crystal, case, theory, remark, result
near-interface O vacancy in polar-face SiO2/4H-SiC interface model 3, "0.6 Å into the amorphous SiO2 from interface 1, the Si face, (0001), of 4H-SiC against SiO2, total charge 0, reaction: Si-Si + H2 → Si-H + H-Si", HSE06, one path at one site in one model; not checked against measurements, EIS relative to neutral site + H2(g) 0.01 eV; ΔETS vs. neutral site + H2(g) 2.67 eV; energy of the final state with respect to the neutral site plus free H2 1.34 eV
regular Si–N bond near the nitrided SiO2/Si(110) interface, "0.2 Å into the amorphous SiO2 from interface 1, total charge 0, reaction: Si-N + H2 → Si-H + H-N", HSE06, one path at one site in one model; may include a change elsewhere in the stack; not checked against measurements, EIS relative to neutral site + H2(g) 1.11 eV; ΔETS vs. neutral site + H2(g) 2.18 eV; energy of the final state with respect to the neutral site plus free H2 0.30 eV
regular Si-N bond adjacent to the Si3N4/Si(001) interface, "1.7 Å into the amorphous Si3N4 from interface 2, total charge 0, reaction: among the atoms of Si-N + H2, a step that breaks H-H and forms Si-H and N-H", r²SCAN, one path at one site in one model; not checked against measurements, EIS relative to neutral site + H2(g) 0.79 eV; energy of the final state with respect to the neutral site plus free H2 2.08 eV
O vacancy near the a-Al2O3/SnO(001) interface, "1.7 Å into the amorphous Al2O3 from interface 1, total charge 0, reaction: the O vacancy + H2 → 2 H on its cations", RPBE, one path at one site in one model; not checked against measurements, EIS relative to neutral site + H2(g) 0.22 eV; ΔETS vs. neutral site + H2(g) 0.96 eV; energy of the final state with respect to the neutral site plus free H2 -0.40 eV